* Ta5GaSi2 [I4/mcm]: r2SCAN+SOC electronic density of states near the Fermi level (within about 0.4 eV) 0.230 states/eV per atom
* Fe3Al2Si [P-3m1], In substitutional on Si, substitution level 1/9: r²SCAN (remark: doubtful) electronic density of states near the Fermi level (within about 0.4 eV) 0.533 states/eV per atom, spin polarization near E_F -27.03 %, cell spin magnetic moment 16.21 μB, largest single-site spin moment (m_max) 1.831 μB